Simulation summary

| formula | symmetry | case | method | remark | aluminum-27 A-tensor principal value closest to zero [MHz] | intermediate-magnitude principal value of the ²⁷Al hyperfine tensor [MHz] | largest-magnitude principal component of A(²⁷Al) [MHz] |
|---|---|---|---|---|---|---|---|
| α-aluminum(III) oxide | R3̄c | Cl_O–C_O pair, charge 0, spin 1/2, about C1 symmetry, nucleus: Al with 5 O at 1.84 to 2.22 Å and 1 C at 1.97 Å, 1.97 Å from the atom with the most spin | hybrid DFT (HSE06) | the isotropic part lacks core polarization | 24.9 | 25.3 | 38.5 |